DFT results

Crystal	Space group	Functional	Remark	Result
RbKLaYO4	P2/m	SCAN	-	hole mass (harmonic mean over directions) 1.236 m_e
PbGe4SSe4	R3m	r2SCAN	-	hole mass (harmonic mean over directions) 0.284 m_e; shear modulus (Hill average) 21.23 GPa; Young's modulus (Hill average) 52.72 GPa; elastic constant C11 92.90 GPa; elastic constant C12 25.43 GPa
LiTiPtIn	F-43m	mBJ	-	hole mass (harmonic mean over directions) 1.143 m_e
CsKPdH2	I4mm	PBEsol	-	hole mass (harmonic mean over directions) 1.745 m_e; shear modulus (Hill average) 5.33 GPa; Young's modulus (Hill average) 14.04 GPa; elastic constant C11 27.94 GPa; elastic constant C12 12.75 GPa
AuCuGa2O4	P-6m2	TASK	-	hole mass (harmonic mean over directions) 0.477 m_e
Ca2LaNbO6	I4/m	r²SCAN+rVV10	doubtful	hole mass (harmonic mean over directions) 1.571 m_e
Pb4SnS4Se	R3m	r²SCAN+rVV10	doubtful	hole mass (harmonic mean over directions) 0.109 m_e
KBaSb	F-43m	HSE06	doubtful	hole mass (harmonic mean over directions) 1.100 m_e
NaAlSnTe2Se2	C2	LDA	-	hole mass (harmonic mean over directions) 0.365 m_e; energy of mixing from NaAlSnSe4 and NaAlSnTe4 in the I-4 structure -2.801 meV/atom
Rb5NaS2Te	P4/mmm	r2SCAN	doubtful	hole mass (harmonic mean over directions) 2.411 m_e
Ga4TeSeS2	R3m	vdW-DF3-opt2	doubtful: the gap is so narrow that the bands may be inverted	hole mass (harmonic mean over directions) 0.240 m_e
CaBiAsO6	P312	PBEsol	-	hole mass (harmonic mean over directions) 3.706 m_e; shear modulus (Hill average) 49.42 GPa; Young's modulus (Hill average) 127.7 GPa; elastic constant C11 230.9 GPa; elastic constant C12 115.0 GPa
Ag2HfBr4Cl2	C2/m	r²SCAN+rVV10	doubtful	hole mass (harmonic mean over directions) 1.210 m_e
Pb5SSe2Te2	R3m	TASK	-	hole mass (harmonic mean over directions) 0.153 m_e
Sr3Sc4O9	R-3	r2SCAN	-	hole mass (harmonic mean over directions) 1.194 m_e
LiZn2InO4	I-42m	r2SCAN	-	hole mass (harmonic mean over directions) 0.721 m_e